compound, symmetry, case, functional, remark, result
La3RhTe2, I4/mmm, -, HSE06, -, minimum optical phonon frequency ω_min at the Γ point (imaginary modes negative) -34.90 cm^-1
PbBr2, "Pnma, No. 62", on the lattice of PbCl2, GW (G₀W₀@r²SCAN), -, calculated electronic band gap 4.01 eV
CoTeBr, P3m1, on the lattice of RhTeBr, DD-RSH-CAM, -, calculated smallest direct gap 2.351 eV
ordered Mg0.5Hg0.5S0.25Se0.75, "P3m1, No. 156", on the lattice of Mg2Cd2SSe3, HSE06, -, calculated electronic band gap 1.04 eV
Ga3Al3N5Sb, "Pmm2, No. 25", -, SevenNet-0 (machine-learned potential), -, minimum optical phonon frequency ω_min at the Γ point (imaginary modes negative) 36.44 cm^-1
RuPtCoAl3, P4mm, -3% biaxial strain in the (001) plane, PBEsol, -, out-of-plane strain ε⊥ for the (001) orientation 2.879 %
Nb2MoO6, P-31c, -, r²SCAN-L, doubtful: it includes the strain energy of another functional's geometry, energy difference ΔE with respect to the P-31m arrangement having 67% dissimilar-atom pairs -88.51 meV atom⁻¹
Cs4Li3AgTi2Te8, "C2, No. 5", +1% biaxial strain in the (001) plane, PBEsol, -, volume 35.3 Å³/atom
LaOs2Zn2C, "P4/mmm, No. 123", -, BLYP, -, average DOS within approximately ±0.2 eV of the Fermi level 0.545 states/eV per atom
Au8In2Sb, "C2/m, No. 12", -, r2SCAN, -, E_f -0.06 eV/atom
Rb2TeO2F4, "I4/m, No. 87", -1.5% uniaxial strain along [100], GW (G₀W₀@r²SCAN), -, calculated smallest direct gap 7.481 eV; median energy of optical transitions 17.57 eV
Pd4InSn2Sb, "I4/mmm, No. 139", -, r2SCAN, -, E_f -0.24 eV/atom
Zr3Co2Cu3, "P-62m, No. 189", -1.5% uniaxial strain along [0001], PBEsol, -, calculated electronic band gap 0.00 eV
HfTi2SnS8, P3m1, at 2 GPa, LDA, -, calculated electronic band gap 0.24 eV
BaCu2S2, I4/mmm, +1.8% shear strain between [001] and [100], r2SCAN, -, energy difference ΔE with respect to the unstrained lattice 0.577 meV atom⁻¹; σ_shear 0.534 GPa
Pb3ZnSe3Te, "Pmm2, No. 25", -, MACE-MPA-0 (machine-learned potential), -, E_f -0.39 eV/atom